Computed values

monoclinic ZrO$_2$ (P2$_1$/c, #14), arsenic on the oxygen site, O site surrounded by 3 Zr atoms averaging 2.09 Å away, m$_{tot}$(q = +6) = 1 μB, m$_{tot}$(q = +5) = 0 μB, q = +6 not in its ground-state configuration by r2SCAN (remark: it has rearranged away from the named sites; one charge is never the lowest (negative U); an unsure charge correction; one charge would lose its carrier to a band; the host itself traps this carrier about as well; this method missed its lab check) -> charge-state transition level (+6/+5) referenced to the VBM -0.65 eV, charge-state transition level (+6/+5) under the CBM 4.80 eV
a-TiSi$_2$O$_6$, one Xe atom, at one cell's bottleneck, in a ring of 4 Ti, 4 Si and 8 O atoms, centred 1.49 Å from the nearest atom of the undisturbed glass, closest contact Xe to O 2.76 Å, at the transition state by r2SCAN+rVV10 (remark: a learned potential made the glass; bonds of the glass change) -> highest harmonic eigenfrequency of the guest with the glass immobilised 160 cm⁻¹, harmonic wavenumber ν̃ of the 2nd highest guest mode in a rigid glass matrix 100 cm⁻¹
hydroxylated (101) surface of α-cristobalite SiO$_2$, 4.9 OH nm⁻², all single silanols, reaction O-Sc(C5H5)2* + O3 → O-Sc(C5H5)(C5H5O3)* (oxidant's insertion; following O-H* + ScCp3 → O-Sc(C5H5)2* + CpH; the grafted Sc is bonded to one O and one OH of the surface), 1.63 nm² supercell by HSE06-D3(BJ)//r2SCAN+rVV10 (remark: not checked against measurements; its electronic state is in doubt; one determinant describes ozone poorly) -> activation energy with respect to the adsorbed reactant 0.21 eV
CoCl$_2$* → CoCl* + Cl* on Si-terminated CoSi$_2$(111) with 9.0 Cl nm⁻² preadsorbed, supercell area of 1.12 nm² by r2SCAN+rVV10//rev-vdW-DF2 (remark: this method puts whole depositions too far uphill; the surface itself rearranges; the layer rearranges into a higher form than its reference, and a lower one may exist; an adsorbed state may be short-lived; may include a further rebuilding of the surface) -> energy change of the surface reaction, each species adsorbed on its own -0.37 eV
zinc-blende GaP (F-43m), interstitial C, in the lowest form on its migration path by HSE06 (remark: not checked against measurements) -> ΔV$_{rel}$ (q = +2, E$_F$ = E$_V$) 15.5 Å^3, relaxation volume in charge state +2 with the Fermi level at the conduction band minimum 9.0 Å^3
Al$_3$InP$_4$ (P$\bar{4}$3m, #215), bismuth on the indium site, atomically ordered alloy by DD-RSH-CAM (remark: spin-orbit coupling matters here, and is left out) -> charge-state transition level (+2/+1) referenced to the VBM 0.86 eV, charge-state transition level (+2/+1) under the CBM 1.69 eV, charge-state transition level (+1/0) referenced to the VBM 1.40 eV, charge-state transition level (+1/0) under the CBM 1.15 eV
O vacancy with 2 H atoms added near the interface between amorphous SiO$_2$ and β-Ga$_2$O$_3$($\bar{2}$01), depth 1.0 Å in β-Ga$_2$O$_3$ (from interface 1) by HSE06 (remark: one site in one model; the passivant doesn't stay bonded at the defect; its depth differs with its charge; this method missed its lab check) -> (+2/0) CTL referenced to the VBM of β-Ga$_2$O$_3$ 3.69 eV
amorphous mixed oxide of indium, gallium and zinc in the atomic proportions 2:1:2, H atom (neighbours Zn at 1.64 Å (which has 3 O), Zn at 1.80 Å (3 O); nearest O at 2.85 and 2.92 Å) at an O vacancy holding one H (charge 0; as H on metal; the missing O was bonded to 1 In and 3 Zn; nearest metals Zn at 1.8 Å, Zn at 2.3 Å, Zn at 2.3 Å, In at 3.1 Å and Zn at 3.6 Å) by r2SCAN (remark: not checked against measurements; a learned potential made the glass; this form is never the stable one in HSE06) -> ¹H isotropic hyperfine coupling constant 72.6 MHz, principal ¹H hyperfine coupling constant of least magnitude 69.3 MHz, second-strongest principal hyperfine coupling to the hydrogen-1 nucleus 70.3 MHz, ¹H HFCC (largest-magnitude principal component) 78.3 MHz
Ti$_2$N (P4$_2$/mnm, #136), iron on the nitrogen site by RPBE on r2SCAN geometries (remark: not checked against measurements) -> Fe impurity formation energy, referenced to bulk Fe and N$_2$ 5.54 eV
polar orthorhombic HfO$_2$ (Pca2$_1$, #29), aluminum–nitrogen defect pair (Al$_\text{Hf}$–N$_\text{O}$), charge +3, at a 3-fold site of O, C1 symmetry, local vibrational mode: the 2nd highest of 2, an asymmetric O-N-O stretch by r2SCAN (remark: its lab check passed, but had no case like this) -> harmonic wavenumber shift Δν for ¹⁵N-for-¹⁴N substitution at the defect's nitrogen atom -18.6 cm⁻¹
near-interfacial V_O defect containing 2 added H atoms, m-HfO$_2$(001) on a-SiO$_2$, at a depth of 0.2 Å in monoclinic HfO$_2$ from interface 1 by r2SCAN (remark: one site in one model; a metastable level in HSE06; includes a wider rearrangement of the stack; the same calculation in HSE06 missed its lab check) -> thermodynamic transition level ε(+1/0) referenced to the valence band maximum of monoclinic HfO$_2$ 1.68 eV
gas-phase reaction PtHF$_5$ + H$_2$ → PtH$_2$F$_4$ + HF by ωB97X-D3(BJ) (remark: a species has a lower, rearranged form) -> Pt–F bond distance (reacting bond, first reactant) 1.86 Å, Mayer bond order of the first reactant's reacting platinum–fluorine bond 0.86, q(Pt) (Hirshfeld, reactant 1) 0.90 e
amorphous In-Ga oxide (In:Ga = 3:1), O atom (bonded to 3 In and 1 Ga; 3.54 Å from the defect) at interstitial H (charge +1; as a hydroxyl; nearest metals In at 2.6 Å, In at 2.6 Å, In at 2.6 Å, In at 2.8 Å and In at 3.2 Å) by HSE06 on r2SCAN geometries (remark: such values missed their lab check; a learned potential made the glass; includes a lasting rearrangement of the glass) -> ¹⁷O quadrupolar coupling constant C_Q 3.05 MHz
nonpolar Pbcn phase of Hf$_{0.5}$Zr$_{0.5}$O$_2$ with 6.25% cation-site Sc and 3.12% anion-site H substitution, fully relaxed Hf$_{15}$Zr$_{15}$Sc$_2$O$_{62}$H$_2$ supercell, one special quasi-random structure by PBEsol (remark: not checked against measurements) -> computed electronic band gap (counting any defect levels) 4.30 eV
NiSi$_2$ (Fm$\bar{3}$m, #225), helium interstitial, most stable position, He coordination: 8 Si + 6 Ni by r2SCAN -> q$_{Bader}$(He) -0.11 e, QTAIM atomic basin volume of He 4.2 Å^3
Ga vacancy near the interface of SiO$_2$ on the polar faces of GaN, in GaN, 6.0 Å from interface 1 (GaN (0001), Ga face, against SiO$_2$), 4 N neighbours by r2SCAN (remark: one site in one model; not converged with the cell's size; an unsure charge correction; the same calculation in HSE06 missed its lab check) -> disproportionation energy U_eff for 2 D^q → D^(q+1) + D^(q−1), q = -1 0.38 eV, disproportionation energy U_eff for 2 D^q → D^(q+1) + D^(q−1), q = -2 0.36 eV
wurtzite GaN (P6$_3$mc, #186), tin–vacancy defect pair (Sn$_\text{Ga}$–Va$_\text{Ga}$), charge 0, spin 1, about Cs symmetry, nucleus: Sn with 4 N at 1.98 to 2.11 Å, part of the defect, 4.62 Å from the atom with the most spin by r2SCAN on HSE06 geometries (remark: the isotropic part lacks core polarization) -> isotropic ¹¹⁹Sn hyperfine coupling constant A$_{iso}$ 22.8 MHz, anisotropic ¹¹⁹Sn hyperfine coupling constant b (A∥ = a + 2b) -1.04 MHz
W2C (P-31m), Ir migration by the vacancy mechanism, on W's site, paired with a vacancy of W by r2SCAN (remark: not checked against measurements; activation energies built on it missed their lab check) -> migration energy along [001] 2.98 eV, upper bound on the 3D migration barrier 3.26 eV, highest transition-state energy among the impurity hops, referenced to the ground-state impurity–vacancy complex 2.13 eV
otherwise bromine-terminated Si(001) 2x1 surface, reaction BH3(g) → BH2* + H* (dissociative adsorption) at the two atoms of one dimer (bare Si and bare Si), 2.36 nm² supercell by HSE06-D3(BJ)//r2SCAN+rVV10 with a CCSD(T) cluster correction (remark: r2SCAN+rVV10 missed its lab check on barriers; a higher saddle may lie on the way; the saddle covers only a later part of the step; the saddle covers only part of the step) -> barrier for the reverse reaction 0.10 eV
p(2×2)-O/Ir(111) (0.25 ML, fcc hollow), Mo atom (bonded to O and 4 Cl, and to O of the surface) of intact adsorbed MoOCl4, at a coverage of 0.98/nm² by PBEsol ΔSCF on r2SCAN+rVV10 geometries (remark: its lab check passed, but had no case like this; its calibration, in a metal, may not carry over; at best metastable, as a reacted form is lower; less sure for a transition metal in a compound) -> Mo 3d5/2 binding energy (referenced to the Fermi level, calibrated to one measured line) 229.64 eV
Al(dmap) adsorbed on Al/Ni-terminated NiAl(110) precovered with 3.2 Al(CH3) per nm², 0.94 nm² cell, dmap: 1-dimethylamino-2-propoxide by optB88-vdW//rev-vdW-DF2 (remark: the same calculation in rev-vdW-DF2 missed its lab check on clean surfaces) -> formation energy w.r.t. Al(s) + CH$_4$(g) + H$_2$O(g) + NH$_3$(g) + H$_2$(g) 1.52 eV, change in adsorption energy relative to the clean surface (positive = weaker binding) -0.17 eV
C$_6$H$_6$ adsorbate on a Mo/Si-terminated (110) slab of tetragonal MoSi$_2$ by rev-vdW-DF2 (remark: this method missed its lab check on binding energies) -> adsorption free energy in the harmonic approximation at 200 °C and 10 Pa 0.36 eV, adsorption free energy in the harmonic approximation at 300 °C and 10 Pa 0.59 eV, adsorption free energy in the harmonic approximation at 400 °C and 10 Pa 0.81 eV
Si at the Σ3 (111)[1-10] symmetric tilt grain boundary (coherent twin) in fcc Al, substituting for Al, 2.89 solute atoms per nm² by r2SCAN (remark: the solute's site lies off the boundary plane) -> minimum Si–Al separation 2.80 Å, extra boundary-normal displacement of the grains compared with the clean boundary (positive = expansion) -0.05 Å
TaN (P$\bar{6}$2m, #189), lanthanum on the tantalum site, most favorable crystallographically distinct site by RPBE on r2SCAN geometries (remark: not checked against measurements; may not be converged with the cell's size) -> defect formation energy of dissolved La, chemical potentials fixed by bulk La and bulk Ta 1.77 eV